Task: estimate the GGA-PBEsol result for a (1 0 1)-oriented surface of tetragonal Al6 Hf1 Ta1 [P4/mmm, #123].
Answer: workfunction 4.31 eV

Q: What does r²SCAN+rVV10 give for a (1 0 0)-oriented surface of tetragonal Au2 Bi2 Tl1 [P4/nmm, #129]?
A: The workfunction is 4.18 eV.

Q: What does r²SCAN give for a (0 0 1)-oriented surface of tetragonal Cu1 Ni2 O4 [I41/amd, #141]?
A: The workfunction is 5.32 eV.

Q: What does r²SCAN+rVV10 give for a (0 0 1)-oriented surface of monoclinic Mo2 Nb1 O8 [C2/m, #12]?
A: The workfunction is 5.78 eV.